* BaNb2O3(PO4)2 (R-3c): r2SCAN shifted to the HSE06 gap RI (long-wavelength limit) 1.91, ε∞ 3.67, index of refraction n for 589 nm light 1.96, optical anisotropy Δn in the long-wavelength limit 0.004, Δn at 589 nm 0.009, Abbe's number 25
* monoclinic MnCuRbBr₆ (C2, no. 5): r2SCAN+U+rVV10 shifted to the HSE06 gap RI (long-wavelength limit) 2.22, ε∞ 4.93, index of refraction n for 589 nm light 2.08, optical anisotropy Δn in the long-wavelength limit 0.814, Δn at 589 nm 0.792, direct-transition absorption onset at α = 1 × 10⁴ cm⁻¹ 1.40 eV
* orthorhombic AlSr₂SbSe₅ (Cmc2₁, no. 36): r2SCAN+rVV10 shifted to the HSE06 gap RI (long-wavelength limit) 2.78, ε∞ 7.73, index of refraction n for 589 nm light 3.22, optical anisotropy Δn in the long-wavelength limit 0.151, Δn at 589 nm 0.267, direct-transition absorption onset at α = 1 × 10⁴ cm⁻¹ 2.19 eV
* MoSeS (P-6m2): r2SCAN+rVV10 shifted to the HSE06 gap RI (long-wavelength limit) 3.58, ε∞ 12.8, index of refraction n for 589 nm light 4.63, optical anisotropy Δn in the long-wavelength limit 0.791, Δn at 589 nm 1.762, direct-transition absorption onset at α = 1 × 10⁴ cm⁻¹ 1.83 eV
* monoclinic PaBi₂Cs₂S₆ (C2/m, no. 12): r2SCAN+rVV10 shifted to the HSE06 gap RI (long-wavelength limit) 2.35, ε∞ 5.52, index of refraction n for 589 nm light 2.51, optical anisotropy Δn in the long-wavelength limit 0.218, Δn at 589 nm 0.321, direct-transition absorption onset at α = 1 × 10⁴ cm⁻¹ 2.22 eV
* AgCuBr6 (P-1): r2SCAN+rVV10 shifted to the HSE06 gap RI (long-wavelength limit) 2.82, ε∞ 7.98, index of refraction n for 589 nm light 1.89, optical anisotropy Δn in the long-wavelength limit 1.980, Δn at 589 nm 1.833, direct-transition absorption onset at α = 1 × 10⁴ cm⁻¹ 1.22 eV
* triclinic Pr₂SiO₇C (P-1, no. 2): r2SCAN shifted to the HSE06 gap RI (long-wavelength limit) 1.80, ε∞ 3.25, index of refraction n for 589 nm light 1.82, optical anisotropy Δn in the long-wavelength limit 0.088, Δn at 589 nm 0.093, Abbe's number 57
* orthorhombic indium sulphide (Pbam, no. 55): r2SCAN+rVV10 shifted to the HSE06 gap RI (long-wavelength limit) 2.53, ε∞ 6.39, index of refraction n for 589 nm light 2.75, optical anisotropy Δn in the long-wavelength limit 0.127, Δn at 589 nm 0.052, direct-transition absorption onset at α = 1 × 10⁴ cm⁻¹ 2.28 eV; vs measured: In2S3 (β, I41/amd): electronic permittivity 6.5 (300 K, n-type); In2S3 (γ, P-3m1): refractive index 3.06 (300 K, As-doped)
* trigonal IrLiCsF₆ (P312, no. 149): r2SCAN shifted to the HSE06 gap RI (long-wavelength limit) 1.52, ε∞ 2.31, index of refraction n for 589 nm light 1.57, optical anisotropy Δn in the long-wavelength limit 0.032, Δn at 589 nm 0.073, direct-transition absorption onset at α = 1 × 10⁴ cm⁻¹ 2.24 eV
* Ca2SnSe3 (P-3m1): r2SCAN+rVV10 shifted to the HSE06 gap RI (long-wavelength limit) 2.77, ε∞ 7.67, index of refraction n for 589 nm light 3.10, optical anisotropy Δn in the long-wavelength limit 0.016, Δn at 589 nm 0.021, direct-transition absorption onset at α = 1 × 10⁴ cm⁻¹ 2.30 eV
* monoclinic CrMgLa₂O₆ (C2/m, no. 12): r2SCAN+U shifted to the HSE06 gap RI (long-wavelength limit) 2.17, ε∞ 4.69, index of refraction n for 589 nm light 2.24, optical anisotropy Δn in the long-wavelength limit 0.171, Δn at 589 nm 0.221, direct-transition absorption onset at α = 1 × 10⁴ cm⁻¹ 2.62 eV
* tetragonal ZnY₂BaS₅ (I4/mcm, no. 140): r2SCAN shifted to the HSE06 gap RI (long-wavelength limit) 2.49, ε∞ 6.19, index of refraction n for 589 nm light 2.63, optical anisotropy Δn in the long-wavelength limit 0.019, Δn at 589 nm 0.036, direct-transition absorption onset at α = 1 × 10⁴ cm⁻¹ 2.91 eV
* triclinic ReH₇C₂O₅ (P-1, no. 2): r2SCAN+rVV10 shifted to the HSE06 gap RI (long-wavelength limit) 1.85, ε∞ 3.42, index of refraction n for 589 nm light 1.89, optical anisotropy Δn in the long-wavelength limit 0.208, Δn at 589 nm 0.229, Abbe's number 27
* trigonal NpScLaO₆ (P-31c, no. 163): r2SCAN shifted to the HSE06 gap RI (long-wavelength limit) 2.03, ε∞ 4.11, index of refraction n for 589 nm light 2.08, optical anisotropy Δn in the long-wavelength limit 0.122, Δn at 589 nm 0.133, Abbe's number 30
* monoclinic C₁₂H₁₄Cl₂ (P2₁/c, no. 14): r2SCAN+rVV10 shifted to the HSE06 gap RI (long-wavelength limit) 1.91, ε∞ 3.65, index of refraction n for 589 nm light 2.07, optical anisotropy Δn in the long-wavelength limit 0.588, Δn at 589 nm 0.844, Abbe's number 5.6
* cubic Co₂ZnSe₄ (Fd-3m, no. 227): r2SCAN shifted to the HSE06 gap RI (long-wavelength limit) 3.41, ε∞ 11.6, index of refraction n for 589 nm light 4.65, direct-transition absorption onset at α = 1 × 10⁴ cm⁻¹ 1.98 eV, computed onset energy in excess of the band gap Eg 0.90 eV, direct-transition absorption onset at α = 10 × 10⁴ cm⁻¹ 2.11 eV
* triclinic Ag₃N₃O₆SC (P-1, no. 2): r2SCAN shifted to the HSE06 gap RI (long-wavelength limit) 1.95, ε∞ 3.79, index of refraction n for 589 nm light 2.01, optical anisotropy Δn in the long-wavelength limit 0.341, Δn at 589 nm 0.382, Abbe's number 22
* orthorhombic NbCs₂F₆ (Cmcm, no. 63): r2SCAN shifted to the HSE06 gap RI (long-wavelength limit) 1.54, ε∞ 2.36, index of refraction n for 589 nm light 1.55, optical anisotropy Δn in the long-wavelength limit 0.015, Δn at 589 nm 0.015, direct-transition absorption onset at α = 1 × 10⁴ cm⁻¹ 7.42 eV
* monoclinic C₆H₁₀Cl₂N₄ (P2₁/c, no. 14): r2SCAN+rVV10 shifted to the HSE06 gap RI (long-wavelength limit) 2.00, ε∞ 3.98, index of refraction n for 589 nm light 2.30, optical anisotropy Δn in the long-wavelength limit 0.599, Δn at 589 nm 1.084, direct-transition absorption onset at α = 1 × 10⁴ cm⁻¹ 2.01 eV
* triclinic Be₈Na₆O₁₁ (P-1, no. 2): r2SCAN shifted to the HSE06 gap RI (long-wavelength limit) 1.56, ε∞ 2.43, index of refraction n for 589 nm light 1.57, optical anisotropy Δn in the long-wavelength limit 0.018, Δn at 589 nm 0.019, Abbe's number 58
* LiY2NbO6 (P21/c): r2SCAN shifted to the HSE06 gap RI (long-wavelength limit) 2.05, ε∞ 4.21, index of refraction n for 589 nm light 2.09, optical anisotropy Δn in the long-wavelength limit 0.052, Δn at 589 nm 0.056, Abbe's number 34
* rhombohedral Al₂YbAs₂O₇ (R32, no. 155): r2SCAN shifted to the HSE06 gap RI (long-wavelength limit) 1.88, ε∞ 3.55, index of refraction n for 589 nm light 2.16, optical anisotropy Δn in the long-wavelength limit 0.032, Δn at 589 nm 0.099, direct-transition absorption onset at α = 1 × 10⁴ cm⁻¹ 2.28 eV
* MgMnTeO6 (P-31c): r2SCAN+U shifted to the HSE06 gap RI (long-wavelength limit) 2.07, ε∞ 4.29, index of refraction n for 589 nm light 2.14, optical anisotropy Δn in the long-wavelength limit 0.180, Δn at 589 nm 0.204, Abbe's number 22
* CdI2-type hafnium(IV) selenide: r2SCAN+rVV10 shifted to the HSE06 gap RI (long-wavelength limit) 3.06, ε∞ 9.37, index of refraction n for 589 nm light 3.89, optical anisotropy Δn in the long-wavelength limit 0.479, Δn at 589 nm 0.894, direct-transition absorption onset at α = 1 × 10⁴ cm⁻¹ 2.25 eV; vs measured: refractive index 2.84 (at 589 nm, only one index listed), electronic permittivity 8.05 (in the basal plane, infrared reflectivity)
* rhombohedral GaNa₂CsF₆ (R3, no. 146): r2SCAN shifted to the HSE06 gap RI (long-wavelength limit) 1.42, ε∞ 2.01, index of refraction n for 589 nm light 1.43, optical anisotropy Δn in the long-wavelength limit 0.003, Δn at 589 nm 0.003, Abbe's number 92
* tetragonal PtKPS₄ (I4/mcm, no. 140): r2SCAN+rVV10 shifted to the HSE06 gap RI (long-wavelength limit) 2.15, ε∞ 4.62, index of refraction n for 589 nm light 2.24, optical anisotropy Δn in the long-wavelength limit 0.456, Δn at 589 nm 0.547, Abbe's number 16
* trigonal RhAgRbF₆ (P312, no. 149): r2SCAN shifted to the HSE06 gap RI (long-wavelength limit) 1.85, ε∞ 3.43, optical anisotropy Δn in the long-wavelength limit 0.445, Δn at 589 nm 0.317, direct-transition absorption onset at α = 1 × 10⁴ cm⁻¹ 1.51 eV, computed onset energy in excess of the band gap Eg 0.04 eV
* cubic WSc₂H₆ (Fm-3m, no. 225): r2SCAN shifted to the HSE06 gap RI (long-wavelength limit) 3.22, ε∞ 10.4, index of refraction n for 589 nm light 3.64, direct-transition absorption onset at α = 1 × 10⁴ cm⁻¹ 1.58 eV, computed onset energy in excess of the band gap Eg 0.06 eV, direct-transition absorption onset at α = 10 × 10⁴ cm⁻¹ 1.76 eV
* monoclinic Cd₃NaKO₄ (Cm, no. 8): r2SCAN shifted to the HSE06 gap RI (long-wavelength limit) 2.02, ε∞ 4.06, index of refraction n for 589 nm light 2.31, optical anisotropy Δn in the long-wavelength limit 0.119, Δn at 589 nm 0.155, direct-transition absorption onset at α = 1 × 10⁴ cm⁻¹ 1.76 eV
* CsMgSbCl6 (P312): r2SCAN shifted to the HSE06 gap+SOC RI (long-wavelength limit) 1.80, ε∞ 3.24, index of refraction n for 589 nm light 1.86, optical anisotropy Δn in the long-wavelength limit 0.028, Δn at 589 nm 0.032, Abbe's number 17
* Zr2CoIrAs2 (Pm): r2SCAN shifted to the HSE06 gap RI (long-wavelength limit) 3.93, ε∞ 15.4, index of refraction n for 589 nm light 4.88, optical anisotropy Δn in the long-wavelength limit 0.023, Δn at 589 nm 0.177, direct-transition absorption onset at α = 1 × 10⁴ cm⁻¹ 1.87 eV
* monoclinic UCs₂I₄Cl₂ (C2/m, no. 12): r2SCAN+U shifted to the HSE06 gap RI (long-wavelength limit) 1.87, ε∞ 3.49, index of refraction n for 589 nm light 1.93, optical anisotropy Δn in the long-wavelength limit 0.089, Δn at 589 nm 0.121, direct-transition absorption onset at α = 1 × 10⁴ cm⁻¹ 2.77 eV